| Formula | Case | Theory | Remark | Result |
|---|---|---|---|---|
| AlH(CH$_{3}$)$_{2}$ adsorbate on the Al termination of Al$_{3}$Ta(110) with an existing CH$_{3}$O adlayer (8.6 CH$_{3}$O nm⁻²) | supercell area of 1.4 nm² | rev-vdW-DF2 | the surface itself rearranges; the layer rearranges into a higher form than its reference, and a lower one may exist; an adsorbed state may be short-lived; the layer has a lower arrangement that the search missed | net Bader charge of the adsorbate -0.02 e; work function change upon adsorption, ΔΦ -0.04 eV; highest harmonic wavenumber of the adsorbate 3024 cm⁻¹ |
| NH2 adsorbed on hydroxylated monoclinic ZrO2(-111), with 2.3 terminal OH, 2.3 bridging OH and 2.3 H2O per nm² | coverage 0.75 per nm², intact | r2SCAN+rVV10 | - | net Bader charge of the adsorbate -0.04 e; change in vacuum level on adsorption -0.31 eV; adsorbate spin magnetic moment from Hirshfeld partitioning (absolute value) 0.81 Bohr magnetons |
| Co(iPr-amd)2 adsorbed on Si-terminated CoSi2(111) precovered with 0.7 iPr-amd per nm² | 1.49 nm² cell, iPr-amd: N,N'-diisopropylacetamidinate | rev-vdW-DF2 | - | net Bader charge of the adsorbate -0.92 e; work function change upon adsorption, ΔΦ -0.68 eV; highest harmonic wavenumber of the adsorbate 3079 cm⁻¹ |
| SiHCl3 adsorbed on Si-terminated IrSi(011) (axes b < a < c) precovered with 3.8 PF3 per nm² | supercell area of 1.57 nm² | rev-vdW-DF2 | - | net Bader charge of the adsorbate 0.03 e; work function change upon adsorption, ΔΦ 0.11 eV; highest harmonic wavenumber of the adsorbate 2210 cm⁻¹ |
| Al(dmap)(CH3) adsorbed on Al-terminated NiAl(100) | dmap: 1-dimethylamino-2-propoxide | rev-vdW-DF2 | some starts fell apart, so it may be short-lived | net Bader charge of the adsorbate -0.62 e; ΔΦ$_{ads}$ at an area of 1.0 nm² per adsorbate -1.62 eV; highest harmonic wavenumber of the adsorbate 3055 cm⁻¹ |
| SiHCl3 adsorbed on Ni/Si-terminated NiSi(111) precovered with 1.7 CH2CHCH2 per nm² | 1.16 nm² cell | rev-vdW-DF2 | - | net Bader charge of the adsorbate -0.04 e; work function change upon adsorption, ΔΦ -0.25 eV; highest harmonic wavenumber of the adsorbate 2230 cm⁻¹ |
| NH3 adsorbed on Mo(321) precovered with 3.0 (CH3)3CN per nm² | 1.67 nm² cell | rev-vdW-DF2 | the layer rearranges into a lower form than its reference; the search may have missed a lower arrangement of the layer | net Bader charge of the adsorbate 0.03 e; work function change upon adsorption, ΔΦ -0.22 eV; highest harmonic wavenumber of the adsorbate 3422 cm⁻¹ |
| Hf(HN(CH3)2)(N(CH3)2)2Cp(NH) adsorbed on Hf/N-terminated HfN(100) | - | rev-vdW-DF2 | some starts fell apart, so it may be short-lived | net Bader charge of the adsorbate -1.13 e; ΔΦ$_{ads}$ at an area of 1.54 nm² per adsorbate -0.52 eV; highest harmonic wavenumber of the adsorbate 3439 cm⁻¹ |
| XeF$_{2}$ adsorbed at the bare (10$\bar{1}$0) facet of GaN | associative (non-dissociative) adsorption at 1.01 nm⁻² | r2SCAN+rVV10 | at best metastable, as a reacted form is lower in r2SCAN+rVV10 | net Bader charge of the adsorbate -0.16 e; change in vacuum level on adsorption -0.24 eV |
| BH$_{3}$ on O/Ru(0001) at an O precoverage of 11.8 atoms/nm² | supercell area of 1.02 nm² | rev-vdW-DF2 | - | net Bader charge of the adsorbate -0.09 e; work function change upon adsorption, ΔΦ -0.19 eV; highest harmonic wavenumber of the adsorbate 2536 cm⁻¹ |
| Co(CO)$_{3}$(NO) adsorbate on the CoSi(100) slab with mixed Co–Si termination and a pre-existing H adlayer of 12.8 atoms/nm² | supercell area of 1.17 nm² | rev-vdW-DF2 | the layer rearranges into a higher form than its reference, and a lower one may exist; an adsorbed state may be short-lived; it may split as it lands | net Bader charge of the adsorbate -1.83 e; work function change upon adsorption, ΔΦ 0.14 eV; highest harmonic wavenumber of the adsorbate 2039 cm⁻¹ |
| SiH3SiHSiH3 adsorbed on Si-terminated TaSi2(10-12) precovered with 7.9 CH3O per nm² | 1.53 nm² cell | rev-vdW-DF2 | the surface itself rearranges; the layer rearranges into a lower form than its reference; the layer has a lower arrangement that the search missed; the search may have missed a lower arrangement of the layer; may include a further rebuilding of the surface | net Bader charge of the adsorbate -0.70 e; work function change upon adsorption, ΔΦ 0.37 eV; highest harmonic wavenumber of the adsorbate 2126 cm⁻¹ |